Simulation summary

Within r2SCAN+D3(BJ), F₂O₃Te₂ (P-1) is found to have a mean atomic volume of 14.4 Å3/atom.